Simulation summary

## AlHfZn4 in No. 191
PBEsol results
volume per atom: 15.4 Å3/atom

## Na3Au2I in No. 123
PBEsol results
volume per atom: 24.3 Å3/atom

## BiTeSe in C2/m
PET-OMAD-S (machine-learned potential) results
volume per atom: 29.7 Å3/atom

## InGa2N2As in Imm2
PBEsol results
volume per atom: 15.9 Å3/atom

## SrS3 in Aea2
PBEsol+D3(BJ) results
volume per atom: 22.8 Å3/atom

## MoRu4Co in R3, +0.8% biaxial strain in the (0001) plane
PET-OMat-S (machine-learned potential) results
volume per atom: 13.7 Å3/atom

## K2BaSnI6 in No. 146, -1.6% uniaxial strain along [11-20]
HSE06 results
volume per atom: 49.5 Å3/atom

## ZrTaSe3Te in No. 156, at 4 GPa
rVV10 results
volume per atom: 23.6 Å3/atom

## Cd4S3Se in No. 156
Stillinger-Weber (force field) results
volume per atom: 25.5 Å3/atom

## PtAu5 in No. 65
rMS-RPBEl results
volume per atom: 16.7 Å3/atom

## KTaF6 (potassium hexafluorotantalate(V)) in No. 225
r2SCAN+rVV10 results
volume per atom: 23.1 Å3/atom

## V8Au in No. 139, +1% biaxial strain in the (001) plane
PET-OMat-S (machine-learned potential) results
volume per atom: 14.0 Å3/atom

## TiCuIn in No. 194
mBEEF results
volume per atom: 16.4 Å3/atom

## stannite-type Cu2CdGeTe4
HISS results
volume per atom: 28.5 Å3/atom

## Nb3C2 in No. 127
r²SCAN results
volume per atom: 12.1 Å3/atom

## V2Fe in No. 69
PET-OMat-S (machine-learned potential) results
volume per atom: 12.4 Å3/atom